{"compound": "low-density amorphous InGaZnO4 (4.75 g/cm³)", "system": "Zn atom (bonded to 4 O; 3.73 Å from the defect) at an O vacancy (charge 0; the missing O was bonded to 2 Ga and 1 Zn; nearest metals Ga at 2.1 Å, Ga at 2.4 Å, Zn at 2.6 Å, In at 3.6 Å and In at 3.6 Å)", "method": "r²SCAN", "remark": "such values missed their lab check; a learned potential made the glass", "⁶⁷Zn quadrupole coupling C_Q (eQV_zz/h) [MHz]": -29.3, "electric field gradient asymmetry parameter": 0.65}
{"compound": "Cl2 adsorbed on Si(111), with one H on each top Si atom", "system": "coverage 0.87 per nm², intact", "method": "r2SCAN+rVV10", "remark": "at best metastable, as a reacted form is lower in r2SCAN+rVV10", "energy cost of deforming the surface to its adsorbed geometry [eV]": 0.03, "adsorbate deformation energy [eV]": 0.02, "adsorbate-surface interaction energy E_int at the adsorbed geometry [eV]": -0.28, "E_ads,nl (nonlocal dispersion part of the adsorption energy) [eV]": -0.14, "zero-point energy change upon adsorption (ΔZPE) [eV]": 0.01, "top harmonic vibrational wavenumber of the adsorbate [cm⁻¹]": 447}
{"compound": "theta-Al2O3", "space_group": "C2/m, monoclinic", "system": "(V_O + V_Al) complex, charge +2, spin 3/2, on the Al site with 4 O at a mean 1.77 Å and the O site with 3 Al at a mean 1.83 Å, about Cs symmetry, nucleus: Al with 4 O at 1.75 to 1.80 Å, 3.39 Å from the atom with the most spin, mean of 2 alike", "method": "DD-PBE0 on HSE06 geometries", "remark": "the ground state is unsure; the isotropic part lacks core polarization", "²⁷Al isotropic hyperfine coupling constant [MHz]": -5.35, "axial part b of the aluminum-27 hyperfine interaction (A∥ = A_iso + 2b) [MHz]": 0.27}
{"compound": "Si2N2O", "space_group": "Cmc2_1, orthorhombic", "system": "point defect V_N, charge -2, spin 1/2, about C1 symmetry, nucleus: O with 2 Si at 1.61 to 1.68 Å, 3.44 Å from the atom with the most spin", "method": "HSE", "¹⁷O A_iso [MHz]": -9.45, "A_dip(¹⁷O) (A∥ = A_iso + 2A_dip) [MHz]": -2.77, "nuclear quadrupole coupling constant of ¹⁷O [MHz]": -4.50, "asymmetry parameter η": 0.39, "Voronoi spin population of the atom [electrons]": 0.018, "s-orbital spin population in the atom's PAW sphere [electrons]": 0.001}